{"formula": "HgGeTe", "sg": "Pnma", "xc": "HSE06", "remark": "without spin-orbit coupling", "theoretical band gap [eV]": 0.00}
{"formula": "Cs2S2", "sg": "Immm", "xc": "HSE06", "theoretical band gap [eV]": 2.70}
{"formula": "ilmenite NaSbO3", "sg": "R-3", "xc": "HSE06", "theoretical band gap [eV]": 4.75, "observed": "band gap 3.6 eV (ilmenite)"}
{"formula": "CuAs2O6", "sg": "C2/m", "xc": "r²SCAN+U+rVV10", "theoretical band gap [eV]": 2.02}
{"formula": "NaSrPS4", "sg": "P21/m", "xc": "HSE06", "theoretical band gap [eV]": 3.45}
{"formula": "K3Sb", "sg": "P63/mmc", "xc": "HSE06", "theoretical band gap [eV]": 0.98, "observed": "band gap 1.1 eV (α)"}
{"formula": "Ba4Hf3O10", "sg": "I4/mmm", "xc": "HSE06", "theoretical band gap [eV]": 5.19}
{"formula": "Mg2RuO4", "sg": "P4122", "xc": "HSE06", "theoretical band gap [eV]": 2.21}